Computed values

At the r²SCAN level, a P atom occupying a N lattice site in ordered In₀.₁₂₅Al₀.₈₇₅N (Cm) (ordered alloy, Wyckoff position 2a, coordinated by 4 Al at an average distance of 1.94 Å) (remark: this charge state isn't settled) shows a local moment on the P atom (charge +3, in its PAW sphere) of 0.24 μB and a local moment on the P atom (charge +1, in its PAW sphere) of 0.28 μB.